Compound; Space group; Method; Result
Ba6Bi2Al12O27; R3; r2SCAN shifted to the HSE06 gap; "refractive index at long wavelengths 1.76; electronic permittivity 3.10; refractive index at 589 nm 1.79; birefringence at long wavelengths 0.015; birefringence at 589 nm 0.014; Abbe number 38"
YZrFe₁₀; Pmmm, #47; r2SCAN; "field gradient Vzz (Y) 7.19 ×10²¹ V/m²; field gradient's asymmetry (Y) 0.01; field gradient Vzz (Zr) 10.1 ×10²¹ V/m²; field gradient's asymmetry (Zr) 0.09; quadrupole coupling size (Zr) 42.9 MHz; highest NQR line (Zr) 12.9 MHz"